First-principles data

KSnFI2 (space group P2_1/m)
functional: r²SCAN+D3(BJ)
frequency of the lowest Γ-point optical mode (negative values denote imaginary frequencies): 36.00 cm-1

SnTiSiGeO7 (space group P1), lattice parameters set to SnHfSiGeO7 values
functional: HSE06
frequency of the lowest Γ-point optical mode (negative values denote imaginary frequencies): 72.47 cm-1

BaZrO3 (space group I4/mcm)
functional: PBEsol
frequency of the lowest Γ-point optical mode (negative values denote imaginary frequencies): 24.64 cm-1
average high-frequency dielectric constant: 4.942
static refractive index n(0) averaged over directions: 2.223
linear birefringence (e-ray index minus o-ray index): 0.011
observed: BaZrO3 (Pm-3m): electronic permittivity = 4

PbZn3SSe3 (space group Cm)
functional: PBEsol
frequency of the lowest Γ-point optical mode (negative values denote imaginary frequencies): 32.21 cm-1
average high-frequency dielectric constant: 8.609
static refractive index n(0) averaged over directions: 2.934

AlHf4N4 (space group I4/m)
functional: PBEsol
frequency of the lowest Γ-point optical mode (negative values denote imaginary frequencies): 126.7 cm-1

Ca3AlO4F (space group I4/mcm), on the lattice of Sr3AlO4F
functional: r2SCAN
frequency of the lowest Γ-point optical mode (negative values denote imaginary frequencies): -132.1 cm-1
average high-frequency dielectric constant: 3.183
static refractive index n(0) averaged over directions: 1.784
linear birefringence (e-ray index minus o-ray index): -0.015

Ca2AuPd (space group Fm-3m)
functional: PET-OMat-S (machine-learned potential)
frequency of the lowest Γ-point optical mode (negative values denote imaginary frequencies): 48.44 cm-1

TaVPd2Al2 (space group P-4m2)
functional: r2SCAN
frequency of the lowest Γ-point optical mode (negative values denote imaginary frequencies): 135.7 cm-1

HfZrSn (space group I4mm)
functional: PET-OMat-S (machine-learned potential)
frequency of the lowest Γ-point optical mode (negative values denote imaginary frequencies): 136.0 cm-1

AuGeAs2 (space group C2/m), -0.75% biaxial strain in the (010) plane
functional: HSE06
frequency of the lowest Γ-point optical mode (negative values denote imaginary frequencies): 11.16 cm-1

Ru3WO8 (space group Immm)
functional: r2SCAN
frequency of the lowest Γ-point optical mode (negative values denote imaginary frequencies): -192.2 cm-1

rhombohedral Bi2Te3 (space group R-3m)
functional: HSE06+D3
frequency of the lowest Γ-point optical mode (negative values denote imaginary frequencies): 37.70 cm-1